Calculated properties

Calculations on intermetallic TiWAl6 [P4/mmm, #123] with SevenNet-l3i5 (machine-learned potential) yield an E_form of -0.32 eV atom⁻¹.
With Tersoff (force field), we obtain for zinc-blende ZnO (under uniaxial strain of +2.4% in the [110] direction, other dimensions fixed) an elastic strain energy of 3.895 meV/atom and a σ (uniaxial, tension positive) of 4.155 GPa.